DFT results

## alpha-GaN, N_i, lowest-energy configuration for each charge state
DD-r2SCAN results
remark: not checked against measurements
lowest of the three principal elastic dipole components, charge +1, Fermi level pinned to the VBM (positive = lattice dilation): 12.7 eV
middle of the three eigenvalues of the elastic dipole P, charge state q = +1, Fermi level pinned at the VBM, P > 0 for expansion: 14.3 eV
largest eigenvalue of the defect force-dipole tensor at charge +1, with the Fermi level at the valence band edge (positive when the defect expands the lattice): 22.7 eV

## cubic W in Im-3m, freestanding nanowire (growth direction [111], diameter 1.19 nm), 19-atom repeat unit
DFT (r2SCAN) results
remark: this method missed its lab check on elements' work functions
workfunction ϕ: 4.60 eV

## an isolated pair of neutral Ne and Ti atoms, lowest electronic state found
scalar-relativistic r2SCAN results
HOMO energy at 0.9 Å: -3.71 eV
HOMO energy at 1 Å: -3.61 eV
HOMO energy at 1.1 Å: -3.56 eV
HOMO energy at 1.2 Å: -3.50 eV
HOMO energy at 1.3 Å: -3.46 eV
HOMO energy at 1.4 Å: -3.31 eV

## HfSiO4 in I41/amd, vacancy of Si, net spin 1 μB at charge -3 and 0 μB at charge -4, in a metastable form at charge -3
DD-r2SCAN results
remark: one charge is never the lowest (negative U); an unsure charge correction
(4-/3-) charge transition level above the VBM: 3.25 eV
(4-/3-) charge transition level below the CBM: 5.33 eV